Simulation summary

Q: What does r2SCAN+D4 give for calcite CaCO3 (R-3c)?
A: The computed band gap is 5.75 eV.

Task: estimate the PBE+rVV10L result for strontium iron niobate (#123).
Answer: computed band gap 0.00 eV
In the lab, Sr2FeNbO6 (cubic double perovskite, Fm-3m) shows a band gap of 2.06 eV.